DFT results

r²SCAN+rVV10 run on Ge(100)-(2×1), with one H on each dimer atom, surface Ge atom (bonded to H and 2 Ge, and to F of the adsorbate; level with the adsorbate-free surface's top heavy atom) beside reacted NF3 (split into F2N (on Ge) and F (on Ge)), coverage 0.78 per nm² (remark: other products may be lower) finished: Ge–H bond length = 1.54 Å, interatomic distance between bonded Ge atoms = 2.43 Å, Ge–F(ads) bond length = 1.77 Å